formula; method; remark; result
glassy TiBaTaOx (Ti:Ba:Ta = 59:24:17); r2SCAN with HSE06's shift; a learned potential made the glass; "computed Tauc gap 4.334 eV; refractive index at 633 nm 2.147"
glassy Ge–Si–Te (42 at.% Ge, 22 at.% Si and 36 at.% Te); r2SCAN with HSE06's shift; "a learned potential made the glass; this method failed a lab check: Tauc gap, between like materials"; computed Tauc gap 0.629 eV
glassy HfTaAlOx (Hf:Ta:Al = 56:27:17); r2SCAN with HSE06's shift; a learned potential made the glass; "computed Tauc gap 5.091 eV; refractive index at 633 nm 2.027"
amorphous Sb35Ge10Se55; r2SCAN with HSE06's shift; "a learned potential made the glass; this method failed a lab check: Tauc gap, between like materials"; computed Tauc gap 1.118 eV
glassy AlSiHfOx (Al:Si:Hf = 42:40:18); r2SCAN with HSE06's shift; a learned potential made the glass; "computed Tauc gap 6.151 eV; refractive index at 633 nm 1.673"
amorphous Ta52Al35Zr13 oxide; r2SCAN with HSE06's shift; a learned potential made the glass; "computed Tauc gap 4.926 eV; refractive index at 633 nm 1.983"
glassy titanium hafnium oxide (Hf/(Ti+Hf) = 0.38); r2SCAN with HSE06's shift; a learned potential made the glass; "computed Tauc gap 4.106 eV; refractive index at 633 nm 2.290"
amorphous Ge29Sb19Se29Te23; r2SCAN with HSE06's shift; "a learned potential made the glass; this method failed a lab check: Tauc gap, between like materials"; computed Tauc gap 0.690 eV
glassy HfSiYOx (Hf:Si:Y = 83:11:6); r2SCAN with HSE06's shift; a learned potential made the glass; "computed Tauc gap 5.553 eV; refractive index at 633 nm 2.023"
amorphous Hf65Al22Si13 oxide; r2SCAN with HSE06's shift; a learned potential made the glass; "computed Tauc gap 5.715 eV; refractive index at 633 nm 1.943"
glassy Hf-Al-Zr-La-O-N (cation ratio Hf:Al:Zr:La = 50:26:15:9, N/(N+O) = 0.31); r2SCAN with HSE06's shift; a learned potential made the glass; "computed Tauc gap 3.621 eV; refractive index at 633 nm 2.256"
glassy TaLaTiOx (Ta:La:Ti = 57:35:8); r2SCAN with HSE06's shift; a learned potential made the glass; "computed Tauc gap 4.819 eV; refractive index at 633 nm 2.093"
glassy NbTaWOx (Nb:Ta:W = 76:13:11); r2SCAN with HSE06's shift; a learned potential made the glass; computed Tauc gap 4.150 eV
glassy Si-Ba-O-N (cation ratio Si:Ba = 63:37, N/(N+O) = 0.51); r2SCAN with HSE06's shift; a learned potential made the glass; "computed Tauc gap 3.800 eV; refractive index at 633 nm 1.871"
amorphous Ge26Sb13Te55S6; r2SCAN with HSE06's shift; "a learned potential made the glass; this method failed a lab check: Tauc gap, between like materials"; computed Tauc gap 0.592 eV
glassy Hf-Sr-O-N (cation ratio Hf:Sr = 88:12, N/(N+O) = 0.21); r2SCAN with HSE06's shift; a learned potential made the glass; "computed Tauc gap 4.022 eV; refractive index at 633 nm 2.206"